Computed values

Crystal & Space group & Theory & Result \\
\hline
intermetallic NbNi₂Ir & Pmmn & DFT (r2SCAN) & total magnetic moment per atom 0.00 μ_B/atom \\
WO(P2O7) & C2/m & hybrid DFT (HSE06) & calculated bandgap energy 3.62 eV \\